DFT results

HISS run on O vacancy with 2 H atoms added near the interface between Si4O5N2 and Si(001), depth in a-Si4O5N2 = 0.3 Å, relative to interface 1 (remark: one site in one model; one charge is only metastable; the passivant doesn't stay bonded at the defect; its depth differs with its charge; the same calculation in HSE06 missed its lab check) finished: Fermi energy relative to the Si VBM at which charge states +2 and +1 are equally stable = -0.41 eV
HSE06-D3(BJ)//r²SCAN+rVV10 run on Si(100)-2×1 slab with the dangling bond of every dimer atom saturated by one H, reaction Si-H* + SiH2(NMe2)2 → Si-SiH2(NMe2)* + HNMe2 (ligand exchange on a hydrogen-ended surface), simulation cell of area 1.18 nm² (remark: not checked against measurements) finished: energy change on reactant adsorption (adsorbed minus separated) = -0.64 eV, energy of reaction ΔEr (reactants and products both separated) = 0.02 eV
HSE06 on r²SCAN+rVV10 geometries run on slab model of the orthorhombic Pca21 ZrO2 (001) surface (free-standing, 6 cation layers), c as the polar axis, O exchanged for F on the negative surface and F⁻ adsorbed on the positive surface, 1 of each per 1×2 cell of area 53 Å² (remark: not checked against measurements; includes the effect of the field from its faces' net charge; rough, as the bare film leaves this phase) finished: reaction energy per pair of surface charges added to the bare film, consuming HF and releasing H2O (negative = favorable) = -0.366 eV
HISS run on near-interface V_N, Si3N4 on the polar faces of GaN, 3.9 Å deep in GaN, interface 1, Ga-face (0001) GaN/Si3N4 (remark: one site in one model; the same calculation in HSE06 missed its lab check) finished: E(+3/+1) − EV, with EV of GaN = 0.87 eV, E(+1/0) − EV, with EV of GaN = 3.34 eV, E(0/-1) − EV, with EV of GaN = 3.64 eV
r²SCAN on HSE06 geometries run on alpha-Al2O3 (R-3c), Os on Al's site, charge +2, spin 3/2, about C3 symmetry, nucleus: Os with 6 O at 1.91 to 1.96 Å, part of the defect and with the most spin (remark: transition-metal guests' couplings missed their lab check; the orbital term is left out, and may be large; the isotropic part lacks core polarization; in a test radical the isotropic part was over 25% off the all-electron value) finished: b(¹⁸⁹Os) (with A∥ = a + 2b) = 0.75 MHz
r²SCAN with HSE06 band edges + a polaron self-interaction correction run on YAG (Y3Al5O12) (Ia-3d), Ca on Al's site, on the 16a site with 6 O neighbours at a mean 1.92 Å, in the growth that favours it most, with chemical potentials relative to the elements of -5.31 eV for Ca and -6.85 eV for Al (remark: not converged with the cell's size; not checked against measurements) finished: formation energy E_f of the defect with charge 0 for a Fermi level at the top of the valence band = 2.65 eV
PBEsol on HSE06 geometries run on ordered Hf0.5Zr0.5O2 (Pc, #7), La_Zr-W_Hf complex, polar orthorhombic phase, Hf and Zr in alternate (001) planes, charge 0, spin 1/2, about C1 symmetry, nucleus: Zr with 7 O at 2.03 to 2.26 Å, 3.48 Å from the atom with the most spin (remark: hardly checked against measurements for such a metal; the isotropic part is numerically unsure by about 3 MHz; the isotropic part lacks core polarization) finished: ⁹¹Zr isotropic hyperfine coupling constant = -10.8 MHz
r²SCAN on HSE06 geometries run on ferroelectric orthorhombic HfO2, Si_Hf-Ti_Hf complex, charge +1, spin 1/2, about C1 symmetry, nucleus: Ti with 6 O at 1.84 to 2.24 Å, part of the defect, 5.13 Å from the atom with the most spin (remark: not checked against measurements; a lower, rearranged state exists; the electron may be partly the host's own) finished: ⁴⁷Ti QCC = 24.5 MHz
transition-state theory with Eckart tunneling on PBE0-D3(BJ)//ωB97X-D3(BJ) run on RuH2(PF3)3 + N2O → RuH2(O)(PF3)3 + N2 (O transfer, gas phase) (remark: the same calculation in ωB97M-V missed its lab check on rates; needs a change of spin, so may be far slower; a far lower saddle may exist) finished: log10 of the high-pressure rate constant k∞ (cm³ molecule⁻¹ s⁻¹) on the singlet potential energy surface at T = 100 °C = -33.2, log10 of the high-pressure rate constant k∞ (cm³ molecule⁻¹ s⁻¹) on the singlet potential energy surface at T = 200 °C = -29.0, log10 of the high-pressure rate constant k∞ (cm³ molecule⁻¹ s⁻¹) on the singlet potential energy surface at T = 300 °C = -26.1, log10 of the high-pressure rate constant k∞ (cm³ molecule⁻¹ s⁻¹) on the singlet potential energy surface at T = 400 °C = -24.1
rev-vdW-DF2 run on reaction MoH2(EtCp)2* → MoH2(cyclo[C(CH2CH2)CHCHCHCH])(EtCp)* + H* on Mo(110) precovered with 1.7 (EtCp) per nm², A = 1.75 nm² finished: r(C···H) of the scissile bond in the transition structure = 1.54 Å, absolute value of the transition-state imaginary frequency, frozen slab = 1061 1/cm, Bader charge on the adsorbate in the transition state (net) = -2.04 e, ΔE_ZPE‡ for the forward reaction = -0.14 eV
r²SCAN run on an O vacancy near the interface of SiO2 on the polar faces of 4H-SiC, 3.1 Å into the amorphous SiO2 from interface 1, the Si face, (0001), of 4H-SiC against SiO2, total charge 0, reaction: Si-Si + NH3 → Si-NH2 + H-Si (remark: one path at one site in one model; the bonds that change differ from those named; an end point may not be fully relaxed; the products have a lower arrangement; not checked against measurements) finished: barrier height for the reverse reaction = 2.01 eV
r²SCAN run on Ni2Al3 (P-3m1), interstitial I, I takes a site of Al and pushes that atom out, under 1 bar each of HI and H2, if no compound forms (remark: not checked against measurements; the lowest interstitial has a host atom off its site, which may take a high barrier to reach; in the undisturbed crystal it would dissolve less, bind to vacancies much more strongly and perhaps move faster) finished: log10 of the iodine solubility (atoms per host atom) at 100 °C = -66.5, log10 of the iodine solubility (atoms per host atom) at 400 °C = -39.0, log10 of the iodine solubility (atoms per host atom) at 800 °C = -26.2
r²SCAN run on Si2Zr (Cmcm, #63), S_i defect, most stable site, S takes a site of Si and pushes that atom out, S next to 3 Si and 4 Zr, host Si displaced off the lattice sites finished: Bader charge on S = -1.20 e, S Bader volume = 18.9 Å3
ωB97M-V/C-PCM//B3LYP-D4 run on oxidation of the Si–H bond in the silicon cluster model Si(SiH3)3–H by HO2⁻ in aqueous solution, without extra explicit H₂O, c(etchant) = 1 mol/L, stepwise oxidation route (remark: this method missed its lab check; with so few waters the separated reactants lie too high, so the etchant seems too reactive) finished: Gibbs free energy of association of the separated reactants into the reactant complex at 25 °C = 30.0 kJ/mol, free energy ΔG of the reaction intermediate referenced to infinitely separated reactants (adduct, 25 °C) = -35.5 kJ/mol, relative free energy of the product complex (PC) at 25 °C, with the sum of the isolated reactants set to zero = -436.4 kJ/mol
r²SCAN with semicore states run on indium gallium oxide (amorphous, 1 In per 2 Ga), O atom (bonded to 1 In and 2 Ga at 1.82 to 2.14 Å), non-defective cell, melt-quench realization 7 (remark: such values missed their lab check; a learned potential made the glass) finished: ¹⁷O quadrupole coupling C_Q (eQV_zz/h) = 4.29 MHz
RPBE//rev-vdW-DF2 run on reaction Ir(hfac)(CO)2* → Ir(CO)2* + hfac* on Ir(111) precovered with 7.4 Si per nm², 1.61 nm² cell, hfac: hexafluoroacetylacetonate (remark: only an estimate, as no saddle converged; the clean surface's value is doubtful) finished: coverage-induced shift of the transition-state energy from its clean-surface value, both relative to the gas phase = -0.37 eV
rev-vdW-DF2 run on Si2H6* → 2SiH3* step on Si-terminated Mo3Si(110) + 7.4 Br/nm², A = 1.35 nm² (remark: this method missed its lab check on clean surfaces' barriers; the saddle has no imaginary mode on a rigid slab; the layer rearranges into a higher form than its reference, and a lower one may exist; the saddle is mainly another motion than the bond's breaking; it binds differently on the clean surface; the clean surface's value is doubtful) finished: coverage-induced shift of the transition-state energy from its clean-surface value, both relative to the gas phase = 4.47 eV
r²SCAN on r²SCAN+rVV10 geometries run on Si0.5Ge0.5(100)-p(2×2) (clean, asymmetric-dimer model), surface Si atom (bonded to Si and 2 Ge, and to C of the adsorbate; 0.5 Å below the adsorbate-free surface's top heavy atom) beside intact adsorbed C2H4, 0.82 nm⁻² coverage (remark: one random arrangement of the alloy) finished: atoms-in-molecules (AIM) charge on Si in the ground state = 0.76 e, Bader charge of Si with the core hole (hole charge included) = -0.36 e
r²SCAN+rVV10 run on Si3N4 (amorphous, surface NH2: 4.3 nm⁻², surface NH: 4.3 nm⁻²), etch step (*N)3SiF + HCl(g) → (*N)2SiClF + *NH (HCl breaking the Si-N back bond), central Si with r(Si–F) = 1.61 Å and r(Si–N) = 1.74, 1.74, 1.75 Å before reaction, scissile bond 1.74 Å, A_cell = 1.16 nm² (remark: this method missed its lab check on barriers; a higher saddle may lie on the way; its edge-sharing tetrahedra may be unusually reactive; one patch of a glass that a learned potential made; one site of one small amorphous model; the saddle covers only a later part of the step; the surface is metastable, as it has a lower form) finished: E(TS) − E(separated reactants) = 1.21 eV
harmonic transition-state theory on rev-vdW-DF2 run on the reaction Al(CH3)2Cl* → Al(CH3)Cl* + CH3* on Al/Co-terminated CoAl(110) precovered with 6.6 Cl per nm², 0.91 nm² cell (remark: this method missed its lab check on clean surfaces' barriers; an adsorbed state may be short-lived; the program warned about an electronic state; the layer rearranges into a higher form than its reference, and a lower one may exist; may be too fast, as any rise to the separated fragments isn't counted) finished: decadic logarithm of the forward rate coefficient in s⁻¹ at 200 °C = 9.2, decadic logarithm of the forward rate coefficient in s⁻¹ at 300 °C = 9.7, decadic logarithm of the forward rate coefficient in s⁻¹ at 400 °C = 10.1
HSE06 run on a regular Ge-Ge bond with added 2 H near the interface of GeO2 on Ge(001), 1.1 Å into the Ge from interface 1 (remark: one site in one model) finished: net magnetic moment (spin only) in charge state 0 = 0.00 μB
LC-ωPBE-D3(BJ)/SMD//B3LYP-D4 run on water-induced Si–N bond scission in aqueous Si(CH3)2(NH2)-NHSiH3 (a molecular model of SiCN), model with 3 extra explicit waters, reacting associatively in pure water (remark: this method missed its lab check) finished: Gibbs free energy of association of the separated reactants into the reactant complex at 25 °C = 15.3 kJ/mol, free energy ΔG of the reaction intermediate referenced to infinitely separated reactants (adduct, 25 °C) = 7.4 kJ/mol, ΔG‡ of TS2 (Si–N scission with 2 H transfers, 25 °C) measured from the separated reactants = 46.5 kJ/mol, relative free energy of the product complex (PC) at 25 °C, with the sum of the isolated reactants set to zero = -15.4 kJ/mol
PBEsol ΔSCF on r²SCAN+rVV10 geometries run on OH-terminated α-cristobalite SiO2(101) bearing 4.9 single Si–OH groups per square nanometer, Ti atom (in C9H17N2O3Ti; bonded to 2 N and C, and to O of the surface) of the adsorbed product of the step O-Ti(C5H5)(NMe2)2* + O3 → O-Ti(NMe2)2(C5H5O3)* (earlier: TiCp(NMe2)3 binds at O-H and loses NMe2 as HNMe2), 0.61 nm⁻² coverage (remark: not checked against measurements; the product may have lower forms; less sure for a transition metal in a compound) finished: core-level Ti 2p3/2 binding-energy shift (relative to Ti bonded to 3 N and 5 C in gaseous TiCp(NMe2)3) = 1.21 eV
HSE06 run on interstitial Si near the interface of HfO2/SiO2 on Si(001), 2.6 Å into the amorphous SiO2 from interface 1, the upper (001) face of Si against SiO2, bonded to 2 O at charge +2, bonded to 1 O + 2 Si at charge -2 (remark: one site in one model; one charge is only metastable; its depth differs with its charge; this method missed its lab check; includes rebonding) finished: unrelaxed charge transition level (+2 → +1, initial-state geometry) with respect to the valence band top of Si = 0.35 eV, reorganisation energy released in charge state +1 after vertical charge transition from +2 = 0.82 eV, configuration coordinate displacement ΔQ for the +2/+1 transition = 17.2 amu^½ Å
PBEsol run on periodic (101) heterostructure of rutile-structured TiO2 and ZrO2, 1 and 3 cation planes in turn, stress-free, space group Pc, the ideal rutile cell's axes, single domain at 0 K and fixed strain (remark: the same calculation in r2SCAN+rVV10 missed its lab check; the cell is polar, so this may be a frozen ferroelectric's response; undoped rutile TiO2 comes out much too soft) finished: dielectric constant κ normal to the layers, averaged over the field range ±1 MV/cm = 45.6, polarization change ΔP from a field of 1 MV/cm perpendicular to the layers, in the stiffer sense = 3.93 μC cm⁻², energy density stored at 1 MV/cm normal to the layers, in the stiffer sense = 1.95 J/cm³, polarization induced by 1 MV/cm normal to the layers, in the softer sense = 3.97 μC cm⁻², stored electrical energy per unit volume at 1 MV/cm normal to the layers, in the softer sense = 1.98 J/cm³
rev-vdW-DF2 run on dissociation of MoCl5* into MoCl4* and Cl* on the Si-terminated (112) surface of tetragonal MoSi2 precovered with 6.5 Cl atoms/nm², A = 1.24 nm² (remark: this method missed its lab check on clean surfaces' barriers; the barrier may be far too high, as the path may not begin at the reactant's lowest pose; the saddle has no imaginary mode on a rigid slab; the surface itself rearranges; the layer rearranges into a higher form than its reference, and a lower one may exist; may include a further rebuilding of the surface; the saddle is mainly another motion than the bond's breaking; it binds differently on the clean surface; further bonds break past the saddle) finished: coverage-induced shift of the transition-state energy from its clean-surface value, both relative to the gas phase = 3.81 eV
r²SCAN run on amorphous Ga-Zn oxide (Ga:Zn = 2:1), O atom (bonded to 3 Ga; 2.82 Å from the defect) at an O vacancy (charge +2; the missing O was bonded to 2 Ga and 1 Zn; nearest metals Ga at 2.0 Å, Ga at 2.4 Å, Zn at 2.9 Å, Ga at 3.0 Å and Zn at 3.7 Å) (remark: not checked against measurements; a learned potential made the glass; includes a lasting rearrangement of the glass; without the cell's charged background, about 0.2 eV higher per unit of positive charge; with the core hole its sign may differ) finished: O 1s binding energy shift without final-state effects, relative to the O average in the defect-free film = 0.99 eV, defect-induced initial-state shift in the O 1s binding energy of the same atom = 0.62 eV
ωB97M-V/SMD//B3LYP-D4 run on aqueous cleavage of the Ge-O bond of GeH2(GeH3)-OH (a cluster model of germanium) by HF with H3O⁺, associative route in 1 M pre-associated etchant with 3 extra explicit solvent waters (remark: this method missed its lab check) finished: Gibbs free energy of association of the separated reactants into the reactant complex at 25 °C = 7.6 kJ/mol, relative free energy of the product complex (PC) at 25 °C, with the sum of the isolated reactants set to zero = -4.3 kJ/mol
harmonic transition-state theory on r²SCAN+rVV10//rev-vdW-DF2 run on AlI3–F bond-breaking step AlFI3* → AlI3* + F* on Al-terminated D023-ZrAl3(110) (remark: the same calculation in rev-vdW-DF2 missed its lab check on barriers; DFT didn't follow the whole path) finished: decadic logarithm of the forward rate coefficient in s⁻¹ at 200 °C = 4.2, decadic logarithm of the forward rate coefficient in s⁻¹ at 300 °C = 5.7, decadic logarithm of the forward rate coefficient in s⁻¹ at 400 °C = 6.8, log₁₀(k_−1/s⁻¹), reverse step, per site with θ = 1 for each reacting adsorbate, T = 300 °C = -0.8
r²SCAN ΔSCF on r²SCAN+rVV10 geometries run on OH/H2O-terminated GaN(0001) (3:1, one adsorbate on each top Ga atom), C atom (in C5HF6O2, which has no bond to the surface; bonded to H and 2 C) of reacted hexafluoroacetylacetone (enol) (split into C5HF6O2 (with no bond to the surface) and H (on O)), 0.95 nm⁻² coverage (remark: not checked against measurements; the slab has an unscreened polarization field; the surface is metastable, as it has a lower form; other products may be lower) finished: C 1s BE shift from C bonded to H and 2 C in Hhfac vapor = -2.34 eV, initial-state part of the C 1s shift (relative to C bonded to H and 2 C in gaseous Hhfac) = -1.19 eV, final-state (screening) part of the C 1s shift (relative to C bonded to H and 2 C in gaseous Hhfac) = -1.15 eV
LAK ΔSCF on r²SCAN geometries run on TiN(001)/a-Ta2O5/TiN(001) (+5.2 O/nm²), N atom (bonded to 4 Ti at 1.95 to 2.04 Å; 2.8 Å from the defect's centre; in the electrode's outer plane) at interstitial O (1.8 Å into the amorphous Ta2O5 from the electrode's outer plane) in a stack (remark: atoms' shifts narrowly missed their lab check; one small model of the interface; includes a wider rearrangement of the stack; atoms move off their sites) finished: N 1s core-electron binding energy (CEBE) from the Fermi level, with one-line calibration to experiment = 395.78 eV, shift in the nitrogen 1s binding energy from its average in the interior of the electrode in the structure without the defect = -1.43 eV
DD-r²SCAN run on AlN, Ge_Al-S_N complex, energetically preferred configuration in each charge state (remark: the pair may not be bound; not checked against measurements) finished: charge-state +2 relaxation volume, Fermi level pinned to the valence band edge = 13.0 Å3, Ω_rel for q = +2 with EF at the conduction-band minimum = 27.0 Å3, biaxial strain coefficient of the formation energy ((001) plane, tensile strain positive) in charge state +2, Fermi energy at the valence-band maximum = -65 meV/%, strain derivative of the defect formation energy for uniaxial stress along [100] (tensile strain positive), charge state +2, EF at the VBM, minimum over defect orientations = -24 meV/%, upper limit over orientations of the formation energy vs. tensile strain slope, uniaxial stress along [100], charge +2, Fermi energy at the valence band edge = -21 meV/%